{"compound": "OH-terminated amorphous SiO₂ (4.1 OH nm⁻²)", "system": "HfCl4 adsorbed on a full inhibitor layer of butyl(dimethylamino)dimethylsilane (bound by SiMe2(nBu)(NMe2) + H* → SiC6H15* + C2H7N; 2.1 per nm²), less one molecule per cell,, 1.45 nm² of surface per supercell", "method": "ωB97M-V//r2SCAN+rVV10", "remark": "not checked against measurements; one patch of a glass that a learned potential made; the slab has a lower form", "molecular ΔE_ads (negative for binding) [eV]": -1.02}
{"compound": "clean (0001) surface of ruthenium", "system": "bis(acetylacetonato)dicarbonylruthenium adsorbed on a full inhibitor layer of aniline (bound by aniline → C6H6N* + ½ H2; 1.9 per nm²), less one molecule per cell,, 1.57 nm² of surface per supercell", "method": "rev-vdW-DF2//r2SCAN+rVV10", "remark": "not checked against measurements", "molecular ΔE_ads (negative for binding) [eV]": -2.50}
{"compound": "OH-terminated amorphous Al₂O₃ (7.2 OH nm⁻²)", "system": "MoO2Cl2 adsorbed on a full inhibitor layer of butyltrihydroxysilane (bound by Si(nBu)(OH)3 + OH* → SiC4H11O3* + H2O; 3.6 per nm²), 1.11 nm² of surface per supercell", "method": "r2SCAN+rVV10", "remark": "not checked against measurements; includes a rearrangement of the surface; one patch of a glass that a learned potential made; the slab has a lower form", "molecular ΔE_ads (negative for binding) [eV]": -0.84}
{"compound": "clean (110) surface of tungsten", "system": "Mo(CO)6 adsorbed on a full inhibitor layer of iodoethane (bound by EtI → C2H4* + I* + ½ H2; 2.7 per nm²), less one molecule per cell,, 1.48 nm² of surface per supercell", "method": "r2SCAN+rVV10", "remark": "not checked against measurements; the reference layer relaxed to a lower form", "molecular ΔE_ads (negative for binding) [eV]": -0.65}
{"compound": "TiN (100), bare", "system": "trimethoxy(propyl)silane adsorbed, 1.16 nm² of surface per supercell", "method": "rev-vdW-DF2//r2SCAN+rVV10", "remark": "not checked against measurements; crowded by its periodic images", "molecular ΔE_ads (negative for binding) [eV]": -1.92}
{"compound": "OH-terminated amorphous Ta₂O₅ (4.7 OH nm⁻²)", "system": "dichlorobis(cyclopentadienyl)hafnium adsorbed, 1.27 nm² of surface per supercell", "method": "HSE06-D3(BJ)//r2SCAN+rVV10", "remark": "not checked against measurements; one patch of a glass that a learned potential made; the slab has a lower form", "molecular ΔE_ads (negative for binding) [eV]": -1.75}
{"compound": "clean (110) surface of molybdenum", "system": "tetrakis(tert-butoxo)hafnium adsorbed, 1.54 nm² of surface per supercell", "method": "optB88-vdW//r2SCAN+rVV10", "remark": "not checked against measurements", "molecular ΔE_ads (negative for binding) [eV]": -2.82}
{"compound": "amorphous HfO2 with 6.7 OH per nm²", "system": "methoxo(methyl)bis(methylcyclopentadienyl)hafnium adsorbed on a full inhibitor layer of aniline (bound by aniline + OH* → C6H6N* + H2O; 4.2 per nm²), 1.19 nm² cell", "method": "optB88-vdW//r2SCAN+rVV10", "remark": "not checked against measurements; one patch of a glass that a learned potential made", "molecular ΔE_ads (negative for binding) [eV]": -1.01}